Q: What does AM05 give for tetragonal Au₃AgNi₂ in #123?
A: The computed energy gap is 0.00 eV.

Q: What does HISS give for cubic Zr₃Sb in #221 (lattice fixed to that of Ti₃Sb)?
A: The computed energy gap is 0.00 eV.

Q: What does HSEsol give for cubic MgPdCuGa in #216?
A: The computed energy gap is 0.00 eV.

Task: estimate the HSE result for cubic MnCo in #221.
Answer: computed energy gap 0.00 eV

Q: What does HSE give for monoclinic Pb₅Si₃ in #8 (lattice fixed to that of Sn₅Si₃)?
A: The computed energy gap is 0.00 eV.

Q: What does r²SCAN give for Ir3Ge in I4/mcm?
A: The computed energy gap is 0.00 eV.

Q: What does HSE give for rhombohedral PdPbF₆ in #148 (-1% (0001) biaxial strain) (remark: doubtful: it relaxed to a cell whose proportions differ from the given one's by over 8%)?
A: The computed energy gap is 3.70 eV.

Task: estimate the GGA-PBEsol result for Ba2Mn2FeCoP4 in C222.
Answer: computed energy gap 0.00 eV

Q: What does LDA give for Ti2HfBi in P4/mmm (on the lattice of Ti2TaBi)?
A: The computed energy gap is 0.00 eV.

Q: What does r²SCAN+SOC give for tetragonal Ca₃LaFe₄C₄ in #107 (-1.5% biaxial (100) strain at constant perpendicular cell length)?
A: The computed energy gap is 0.00 eV.

Task: estimate the r²SCAN result for tetragonal CoRh₂Pd in #119.
Answer: computed energy gap 0.00 eV

Q: What does r²SCAN give for Sn7Se4Te3 in R3m?
A: The computed energy gap is 0.00 eV.

Q: What does HSE give for monoclinic MgZnCd₅Te₇ in #8?
A: The computed energy gap is 1.76 eV.

Q: What does HSE give for orthorhombic SrCaZr₂O₆ in #26?
A: The computed energy gap is 5.51 eV.

Q: What does GW (G₀W₀@r²SCAN) give for rhombohedral germanium monotelluride?
A: The computed energy gap is 0.86 eV.
Experiment gives it an optical gap of 0.8 eV (crystalline, approximate absorption edge, probably Burstein-shifted above the true gap).

Q: What does optB88-vdW give for tetragonal Zr₂ZnGe in #123?
A: The computed energy gap is 0.00 eV.

Q: What does GGA-PBEsol give for orthorhombic Au₂InGaO₄ in #51?
A: The computed energy gap is 0.00 eV.

Q: What does vdW-DF-C09 give for HfTiSe2Te2 in Pm (+1.5% biaxial strain in the (100) plane, other dimensions held)?
A: The computed energy gap is 0.00 eV.

Q: What does GLLB-SC give for tetragonal MgHgS₂ in #115?
A: The computed energy gap is 2.38 eV.

Q: What does mTASK give for orthorhombic silicon carbide (SiC) in #44 (+1.6% biaxial (100) strain at constant perpendicular cell length)?
A: The computed energy gap is 1.03 eV.
Measurements on unstrained SiC (3C) find a band gap of 2.3 eV (indirect; same value listed for 0 K and room temperature).

Q: What does WC give for AlB3N4 in P-4m2 (-1.5% uniaxial strain along [110])?
A: The computed energy gap is 2.96 eV.

Q: What does revPBE0 give for HgZn3STe3 in P3m1 (+2.4% biaxial strain in the (10-10) plane) (remark: doubtful)?
A: The computed energy gap is 0.99 eV.

Task: estimate the GGA-PBEsol result for rhombohedral GaCoF₆ in #148.
Answer: computed energy gap 0.00 eV

Q: What does HSE give for PbCl2-type calcium fluoride?
A: The computed energy gap is 9.83 eV.
In the lab, CaF2 (Fm-3m) shows a band gap of 12.1 eV (bulk).

Q: What does vdW-DF give for orthorhombic Au₂Pt in #71?
A: The computed energy gap is 0.00 eV.

Task: estimate the HSE result for rhombohedral Ti₆GaN in #148.
Answer: computed energy gap 0.00 eV

Q: What does PBEsol+DMFT give for Mn2CoAl in F-43m (-0.5% uniaxial strain along [001])?
A: The computed energy gap is 0.00 eV.

Q: What does MS2 give for monoclinic CdHg₂ZnTeS₃ in #8?
A: The computed energy gap is 0.00 eV.

Task: estimate the HSE result for Fe5NiGa2 in I4/mmm (-3% biaxial strain in the (100) plane).
Answer: computed energy gap 0.00 eV

Q: What does rev-vdW-DF2 give for tetragonal Sr₃BN₃ in #123?
A: The computed energy gap is 0.49 eV.

Q: What does optB88-vdW+U give for EuFeCoP2 in I-4m2?
A: The computed energy gap is 0.00 eV.

Q: What does r²SCAN0 give for monoclinic BiSb₃S₄Te₂ in #8?
A: The computed energy gap is 1.42 eV.